Computed values

Cu4 Se5 Te1 (#59) | DFT (r2SCAN) | average atomic basin volume of copper from Bader analysis: 13.6 Å3 | average atomic basin volume of tellurium from Bader analysis: 30.2 Å3 | average atomic basin volume of selenium from Bader analysis: 25.0 Å3
Al6 Ga2 Sc1 (#12) | DFT (r2SCAN) | 3p orbital population per Al atom (occupied states): 2.0 | mean energy of the filled aluminum 3p states measured from the Fermi level: -4.27 eV
Eu1 F6 Mo1 (#148) | r2SCAN+U | volume-normalised absorption cross-section of a small spherical particle in water over 400–700 nm: 0.01 μm²/μm³ | volume-normalised absorption cross-section of a small spherical particle in water over 700–1350 nm: 0.46 μm²/μm³
NbPS6 (I41/acd) | r2SCAN+rVV10 | P–S nearest-neighbor distance: 2.03 Å | smallest sulfur–sulfur separation d_min: 2.03 Å | Nb–S nearest-neighbor distance: 2.47 Å